Calculated properties

SevenNet-0 (machine-learned potential) predicts that Sc2CuPdAl2 (space group C2/m) has a lowest ω_opt(Γ) (< 0 if imaginary) of 68.86 cm⁻¹.

DSH gives magnesium orthovanadate (space group Cmce, #64) (+1% biaxial strain parallel to (100)) a calculated band gap of 6.78 eV. In the lab, unstrained Mg3V2O8 (Cmce) shows an optical gap of 3.85 eV (fundamental absorption boundary, optical absorption).